{"compound": "TiNbInC", "space_group": "#164", "system": "on the lattice of HfNbInC", "method": "OFR2", "density of states within about 0.2 eV of the Fermi level [states/eV per atom]": 0.357}
{"compound": "Sr3MoO6", "space_group": "C2/m", "system": "-2.25% uniaxial strain along [010], other dimensions held", "method": "GW (G₀W₀@r2SCAN)", "calculated band gap [eV]": 3.94}
{"compound": "CoNiP", "space_group": "#129", "method": "HSE06 hybrid DFT", "remark": "doubtful: the average over energy may be far from the value at the Fermi level itself, and can even change the other way", "density of states within about 0.2 eV of the Fermi level [states/eV per atom]": 0.072}
{"compound": "NaSrTiBiO6", "space_group": "#216", "method": "rMS-RPBEl", "volume [Å³ per atom]": 13.4}
{"compound": "AuInSb", "space_group": "#107", "method": "HSE06 hybrid DFT", "density of states within about 0.2 eV of the Fermi level [states/eV per atom]": 0.377, "mean Fermi velocity [10⁵ m/s]": 10.14}
{"compound": "Zr5C4O", "space_group": "#166", "method": "r2SCAN+D3(BJ)-ATM", "volume [Å³ per atom]": 12.9}
{"compound": "KNaTl2Cl8", "space_group": "I-4", "system": "-2% uniaxial strain along [100]", "method": "r2SCAN meta-GGA", "electron effective mass [electron masses]": 0.58}
{"compound": "Ca2BiScS5", "space_group": "#36", "system": "at 6 GPa", "method": "r2SCAN meta-GGA", "volume [Å³ per atom]": 21.4}
{"compound": "Y6WO12", "space_group": "R-3", "system": "+1% uniaxial strain along [0001]", "method": "r2SCAN meta-GGA", "remark": "doubtful", "electron effective mass [electron masses]": 5.97}
{"compound": "RbAuF6", "space_group": "#148", "method": "GW (G₀W₀@r2SCAN)", "calculated smallest direct gap [eV]": 6.682}
{"compound": "SbAuF6", "space_group": "Fm-3m", "method": "SevenNet-l3i5 (machine-learned potential)", "volume [Å³ per atom]": 22.3}
{"compound": "NiAu5Ag2", "space_group": "#139", "method": "r2SCAN+rVV10", "lowest optical phonon at the zone centre (negative if imaginary) [cm⁻¹]": 58.88}
{"compound": "RbCl3", "space_group": "R-3m", "system": "on the lattice of KCl3", "method": "GW (G₀W₀@PBE)", "calculated smallest direct gap [eV]": 6.158}
{"compound": "HfCo5", "space_group": "#216", "method": "LAK", "magnetic moment [μB per atom]": 1.38}
{"compound": "Ca2Ag2MnNi7", "space_group": "#6", "method": "DFT (PBEsol)", "density of states within about 0.4 eV of the Fermi level [states/eV per atom]": 0.982, "spin polarisation near the Fermi level [%]": 5.97, "largest spin moment on one atom [μB]": 3.256}
{"compound": "Au2AgCu2Sn2", "space_group": "#12", "system": "on the lattice of Au2AgCu2Ga2", "method": "r2SCAN meta-GGA", "mean distance to the nearest neighbour [Å]": 2.621, "mean distance from the Sn site to its 13 nearest neighbours [Å]": 2.842}
{"compound": "Ga2Al4N3As3", "space_group": "Cm", "system": "+1% uniaxial strain along [010]", "method": "PET-OMat-S (machine-learned potential)", "volume [Å³ per atom]": 16.5}
{"compound": "Cr4NiGaS8", "space_group": "#216", "method": "DFT (PBEsol)", "calculated band gap [eV]": 0.00}
{"compound": "Cd2SnS3", "space_group": "#12", "system": "C2/m order", "method": "HSE06 hybrid DFT", "electron effective mass [electron masses]": 0.24}
{"compound": "AlGa4NP4", "space_group": "#1", "system": "-2.4% biaxial strain in the (001) plane", "method": "AK13", "hole mass (harmonic mean over directions) [m_e]": 0.453}
{"compound": "CuZn2Ge", "space_group": "P63/mmc", "method": "MACE-MPA-0 (machine-learned potential)", "bulk modulus [GPa]": 84}
{"compound": "K2CrSiO5", "space_group": "Pmmn", "method": "r2SCAN meta-GGA", "largest spin moment on one atom [μB]": 2.020}
{"compound": "Fr2PdF5", "space_group": "#123", "system": "+1% biaxial strain in the (001) plane", "method": "r2SCAN meta-GGA", "lattice constant a [Å]": 6.611, "lattice constant c [Å]": 4.312, "density [g/cm³]": 5.705, "mean distance to the nearest neighbour [Å]": 2.300, "shortest distance from Pd to its first shell of neighbours [Å]": 1.969, "longest distance from Pd to its first shell of neighbours [Å]": 2.156}
{"compound": "CrMn2Pt", "space_group": "#225", "method": "DFT (PBEsol)", "remark": "doubtful", "magnetic moment [μB per atom]": 1.39}
{"compound": "Zr2Ni4GaSb", "space_group": "#164", "system": "+1% uniaxial strain along [1-100]", "method": "MACE-MPA-0 (machine-learned potential)", "volume [Å³ per atom]": 15.4}
{"compound": "CaHgGe", "space_group": "#194", "method": "BEEF-vdW", "formation energy [eV per atom]": -0.32}
{"compound": "TiWCo4Ag2", "space_group": "#115", "method": "MACE-MPA-0 (machine-learned potential)", "volume [Å³ per atom]": 13.5}
{"compound": "PdRuSi2", "space_group": "#99", "method": "DFT (PBEsol)", "remark": "without LO-TO splitting", "highest zone-center phonon [cm⁻¹]": 376}
{"compound": "Co3Pd5", "space_group": "P4/mmm", "method": "DFT (PBEsol)", "lattice constant a [Å]": 2.666, "lattice constant c [Å]": 14.81, "density [g/cm³]": 11.19, "mean distance to the nearest neighbour [Å]": 2.582, "shortest distance from Pd to its first shell of neighbours [Å]": 2.572, "longest distance from Pd to its first shell of neighbours [Å]": 2.799}
{"compound": "ordered Sn0.5Ge3.5C", "space_group": "#119", "method": "DFT (PBEsol)", "volume [Å³ per atom]": 19.0}
{"compound": "HgMn6Te7", "space_group": "I-4m2", "method": "r2SCAN meta-GGA", "lattice constant a [Å]": 4.536, "lattice constant c [Å]": 44.69, "density [g/cm³]": 5.141, "mean distance to the nearest neighbour [Å]": 2.765}
{"compound": "HfScAl", "space_group": "P63/mmc", "method": "DFT-LDA", "calculated band gap [eV]": 0.00}